Calculated properties

## TaW2N3 (space group P-6m2)
PET-OMAD-S (machine-learned potential) results
remark: without LO-TO splitting
top zone-centre optical mode: 502 cm-1

## TiZr (space group #221), at 5 GPa
PET-OMat-S (machine-learned potential) results
remark: without LO-TO splitting
top zone-centre optical mode: 218 cm-1

## 2H-AlAuO₂
PBEsol+D3 results
remark: without LO-TO splitting
top zone-centre optical mode: 792 cm-1

## BGaAlP₃ (space group #44)
MACE-MPA-0 (machine-learned potential) results
remark: without LO-TO splitting
top zone-centre optical mode: 488 cm-1